Simulation summary

| Crystal | Case | Method | Remark | d_min(C–Mo), adsorbate C to surface Mo [angstrom] | d_min(O–Mo), adsorbate O to surface Mo [angstrom] | Maximum C–H bond distance in the adsorbate [angstrom] | Adsorbate C–C bond length [angstrom] | Length of the C–O bond in the adsorbed state [angstrom] | Length of the O–H bond in the adsorbed state [angstrom] |
|---|---|---|---|---|---|---|---|---|---|
| CH3CHOH adsorbed on Mo(110) precovered with 8.9 Cl per nm² | 1.12 nm² cell | rev-vdW-DF2 | the layer rearranges into a higher form than its reference, and a lower one may exist; an adsorbed state may be short-lived | 2.28 | 2.19 | 1.11 | 1.52 | 1.48 | 0.99 |